{"formula": "β-gallium oxide", "case": "C-Mg pair (C_{O}–Mg_{Ga}), charge +2, spin 1/2, on the O site with 3 Ga at a mean 1.91 Å and the Ga site with 6 O at a mean 2.00 Å, about C1 symmetry, nucleus: Ga with 5 O at 1.88 to 2.05 Å, 2.49 Å from the atom with the most spin", "xc": "PBEsol on HSE06 geometries", "remark": "the isotropic part lacks core polarization", "gallium-69 contact hyperfine constant [MHz]": 5.60, "axial hyperfine coupling constant b of ⁶⁹Ga (with A∥ = a + 2b) [MHz]": 7.81}